Simulation summary

Crystal, Space group, Case, Method, Result
γ-CuBr, F-43m, -, derived from r2SCAN and from the RPA on formation and cohesion (on r2SCAN's orbitals), excess of the RPA's formation energy over the functional's -0.13 eV per atom
Al2Ti3O5, P1, -, r2SCAN+U, energy of formation -2.61 eV/atom
CuPt2ScO6, "P-1, #2", -, r2SCAN meta-GGA, energy of formation -1.42 eV/atom
(210) Ta3W surface, "Pm-3n, #223", -, r2SCAN meta-GGA, work function 4.13 eV
VRu3Si2, "P-3m1, #164", -, r2SCAN meta-GGA, energy of formation -0.64 eV/atom
Hf5Mo2Co8Al5, "I4/mmm, #139", "double counting: fixed, bands: pbesol, kelvin: 600", "PBEsol+DMFT at 600 K with a fixed double counting, paramagnetic", "paramagnet's gap by DMFT 0.0 eV; mass enhancement by DMFT 1.52; electronic heat capacity coefficient γ by DMFT, per formula unit 92.6 mJ/(mol K²); paramagnet's largest lasting local moment along one axis by DMFT 0.35 μB; largest instantaneous local moment along one axis by DMFT 1.81 μB"
NbAl12, "Im-3, #204", -, PBEsol+DMFT at 600 K with a fixed double counting, "magnetic ions' share of the states at the poorer edge of the gap by DMFT, taken as 0 if there is no gap or a wide band sets it 0.00 %"
La5Ta2O12, "C2/m, #12", -, HSE06 hybrid DFT, theoretical band gap 1.67 eV
Sb(BF4)F4, "Cmcm, #63", -, r2SCAN+rVV10, shear modulus 9 GPa; Young's modulus 22 GPa
Sr3(AsO4)2, "R-3m, #166", -, derived from diffusion Monte Carlo on cohesion (with LDA's fixed nodes) and from the RPA on formation and cohesion (on r2SCAN's orbitals), shortfall of the RPA's cohesive energy 0.23 eV per atom
spherocobaltite (CoCO3), -, (10-14) surface, r2SCAN meta-GGA, surface energy 0.56 J/m2
ordered MnSe0.5S0.5, "P-6m2, #187", -, r2SCAN meta-GGA, largest atomic moment 4.27 μB; magnetisation 0.00 T; lead of parallel spins over the best other order -199 meV per magnetic atom